First-principles data

Within r2SCAN, La3Mg4Si4 (Immm) is found to have a shear modulus of 30 GPa and a Young's modulus E of 77 GPa.
Within r2SCAN, Y3HfO6 (P21/m, no. 11) is found to have a shear modulus of 54 GPa and a Young's modulus E of 146 GPa.